Simulation summary

Within r²SCAN, YbHgPb (P63/mmc) is found to have a plasma energy of 5.02 eV, an rms band velocity at the Fermi level of 5.98 ×10⁵ m/s, a ρ0λ product of 12.6 ×10⁻¹⁶ Ω m², a minimum plasma energy ħω_p of 5.00 eV, a ħω_p (max) of 5.02 eV and a ρ0λ along the best axis of 11.3 ×10⁻¹⁶ Ω m².
V3Ru4Si (R-3m) was studied in r²SCAN, where its plasma energy equals 2.88 eV, its rms band velocity at the Fermi level equals 2.47 ×10⁵ m/s, its ρ0λ product equals 16.0 ×10⁻¹⁶ Ω m², its minimum plasma energy ħω_p equals 1.93 eV, its ħω_p (max) equals 3.25 eV and its ρ0λ along the best axis equals 12.9 ×10⁻¹⁶ Ω m².
Within r²SCAN, La2MgSn2 (P4/mbm) is found to have a plasma energy of 2.20 eV, an rms band velocity at the Fermi level of 3.59 ×10⁵ m/s, a ρ0λ product of 38.3 ×10⁻¹⁶ Ω m², a minimum plasma energy ħω_p of 2.08 eV, a ħω_p (max) of 2.41 eV and a ρ0λ along the best axis of 33.4 ×10⁻¹⁶ Ω m².
La6IrZn5 (Cmmm) was studied in r²SCAN, where its plasma energy equals 3.16 eV, its rms band velocity at the Fermi level equals 3.60 ×10⁵ m/s, its ρ0λ product equals 20.0 ×10⁻¹⁶ Ω m², its minimum plasma energy ħω_p equals 3.09 eV, its ħω_p (max) equals 3.25 eV and its ρ0λ along the best axis equals 18.0 ×10⁻¹⁶ Ω m².
Within r²SCAN, TaFe2Al5 (I4/mmm) is found to have a plasma energy of 1.95 eV, an rms band velocity at the Fermi level of 2.44 ×10⁵ m/s, a ρ0λ product of 35.8 ×10⁻¹⁶ Ω m², a minimum plasma energy ħω_p of 1.82 eV, a ħω_p (max) of 2.01 eV and a ρ0λ along the best axis of 33.5 ×10⁻¹⁶ Ω m².
Within r²SCAN, Y4Au2O (P21/m) is found to have a plasma energy of 2.29 eV, an rms band velocity at the Fermi level of 2.32 ×10⁵ m/s, a ρ0λ product of 25.3 ×10⁻¹⁶ Ω m², a minimum plasma energy ħω_p of 1.65 eV, a ħω_p (max) of 2.95 eV and a ρ0λ along the best axis of 18.6 ×10⁻¹⁶ Ω m².
ScAlSi (Pnma) was studied in r²SCAN, where its plasma energy equals 2.94 eV, its rms band velocity at the Fermi level equals 4.39 ×10⁵ m/s, its ρ0λ product equals 27.5 ×10⁻¹⁶ Ω m², its minimum plasma energy ħω_p equals 2.39 eV, its ħω_p (max) equals 3.40 eV and its ρ0λ along the best axis equals 22.2 ×10⁻¹⁶ Ω m².
MgIrPdGa (Pmmm) was studied in r²SCAN, where its plasma energy equals 5.61 eV, its rms band velocity at the Fermi level equals 7.86 ×10⁵ m/s, its ρ0λ product equals 13.4 ×10⁻¹⁶ Ω m², its minimum plasma energy ħω_p equals 4.66 eV, its ħω_p (max) equals 6.15 eV and its ρ0λ along the best axis equals 11.2 ×10⁻¹⁶ Ω m².